Formula & Space group & Theory & Incompressibility [GPa] \\
\hline
rhombohedral BaY$_2$MnHPO$_2$F$_2$ & #160 & r2SCAN meta-GGA & 83 \\
tetragonal YThAu$_2$InSn & #115 & r2SCAN meta-GGA & 91 \\